Calculated properties

compound & space group & case & method & result \\
\hline
cubic Li$_2$LaIn & Fm$\bar{3}$m & - & DFT (PBE) & density of states within about 0.2 eV of the Fermi level 0.273 states/eV per atom; mean Fermi velocity 3.532 10⁵ m/s \\
orthorhombic TiPdGe$_2$ & Pmn2$_1$ & +3.38% shear strain between [001] and [100] & DFT (PBEsol) & density of states within about 0.2 eV of the Fermi level 0.353 states/eV per atom; energy relative to the unstrained cell 1.068 meV/atom; shear stress 0.632 GPa \\
orthorhombic FeCoPtNi & Pmmm & - & DFT (PBEsol) & density of states within about 0.2 eV of the Fermi level 0.759 states/eV per atom; mean Fermi velocity 3.585 10⁵ m/s; spin polarisation near the Fermi level -38.74 %; largest spin moment on one atom 2.847 μB \\
L12 PdCu3 & Pm-3m & -1% biaxial strain in the (111) plane & LDA (VWN) & density of states within about 0.2 eV of the Fermi level 0.372 states/eV per atom; mean Fermi velocity 6.329 10⁵ m/s \\